Computed values

monoclinic CoTeBr (C2/m) by DFT (r2SCAN) (remark: doubtful) -> conduction-band effective mass 0.60 m₀
SrH2S2 (P-3m1), sheet, 2 layers by r2SCAN+D4 -> conduction-band effective mass 0.71 m₀
CsRbCdSnTe4 (I222) by DFT-PBEsol -> conduction-band effective mass 0.33 m₀
HgVO3 (P-1), sheet, 2 layers by HSE06+D3(BJ) (remark: doubtful) -> conduction-band effective mass 1.23 m₀
monoclinic Rb6TaNbSe6Te2 (Cm) by DFT (LDA) -> conduction-band effective mass 1.01 m₀
monoclinic BaSr4SnS6 (C2/m) by DFT-PBEsol (remark: doubtful) -> conduction-band effective mass 0.43 m₀
trigonal Ca2CdI6 (P-31m) by r2SCAN+D3(BJ) (remark: doubtful) -> conduction-band effective mass 0.58 m₀
SbSeCl (C2/m), sheet, 1 layer by r2SCAN+D3(BJ) -> conduction-band effective mass 0.27 m₀
Sr4NiS6 (R-3c) by DFT-PBEsol -> conduction-band effective mass 0.61 m₀
orthorhombic Zn3S2Te (Imm2) by DFT (r2SCAN) -> conduction-band effective mass 0.16 m₀
rhombohedral Cu2TeCl6 (R-3) by mBEEF (remark: doubtful) -> conduction-band effective mass 1.06 m₀
YIn5O9 (Cm) by DFT-PBEsol -> conduction-band effective mass 0.20 m₀
rhombohedral SiC (R3m), 2D sheet, 1 layer by hybrid DFT (HSE06) -> conduction-band effective mass 0.37 m₀
monoclinic BiRhBr6 (C2), 2D sheet, 3 layers by rVV10 -> conduction-band effective mass 4.17 m₀
BaScAuTe3 (Cmcm) by DFT (r2SCAN) -> conduction-band effective mass 0.79 m₀
orthorhombic Pb2Sn2SeS2Te (Amm2) by TASK -> conduction-band effective mass 0.25 m₀
RaPo (Fm-3m) by r2SCAN+SOC -> conduction-band effective mass 0.36 m₀
trigonal Sn2NiF6 (P-3), 2D sheet, 1 layer by rVV10 -> conduction-band effective mass 3.08 m₀
monoclinic SrReO3 (C2/m) by HSEsol+SOC -> conduction-band effective mass 1.79 m₀
tetragonal LaAgOSe (P4/nmm) by r2SCAN+D3(BJ)-ATM -> conduction-band effective mass 0.30 m₀
trigonal SrCu2Se2 (P-3m1) by TASK -> conduction-band effective mass 0.18 m₀
Ca4AlGa3As4O4 (Cm) by r2SCAN+D3(BJ) -> conduction-band effective mass 0.31 m₀
orthorhombic Sc2S2BrI (Pmm2) by r2SCAN+rVV10 (remark: doubtful) -> conduction-band effective mass 1.76 m₀
orthorhombic TlCrO2Cl2 (Pmm2) by r2SCAN+rVV10 -> conduction-band effective mass 0.51 m₀
cubic NbIrPb (F-43m) by DFT (r2SCAN) -> conduction-band effective mass 0.26 m₀
monoclinic AlInGa4SeS5 (Cm) by r2SCAN+D3(BJ) (remark: doubtful) -> conduction-band effective mass 0.23 m₀
monoclinic Li3Tl2Br5 (C2/m) by HISS -> conduction-band effective mass 0.61 m₀
triclinic Al8C2S5O3 (P1) by DFT (r2SCAN) -> conduction-band effective mass 0.34 m₀
monoclinic Sn5S6 (C2/m) by r2SCAN+rVV10 (remark: doubtful: the gap is so narrow that the bands may be inverted) -> conduction-band effective mass 0.48 m₀
Sc8Se6Te3S3 (P2/m) by r2SCAN+D3(BJ) (remark: doubtful) -> conduction-band effective mass 0.58 m₀
tetragonal LiCuGa2Se4 (I-42m) by PBEsol+D3 -> conduction-band effective mass 0.11 m₀
trigonal SnO2 (P-3m1), 2D sheet, 2 layers by optB88-vdW -> conduction-band effective mass 0.30 m₀